* corundum (aluminum oxide), substitutional As on the Al site, charge -1, spin 1/2, about C3 symmetry, nucleus: Al with 6 O at 1.89 to 1.95 Å, 3.11 Å from the atom with the most spin: DD-PBE0 on HSE06 geometries (remark: the isotropic part lacks core polarization) isotropic ²⁷Al hyperfine coupling a -2.03 MHz, axial ²⁷Al hyperfine coupling b (A∥ = a + 2b) 0.58 MHz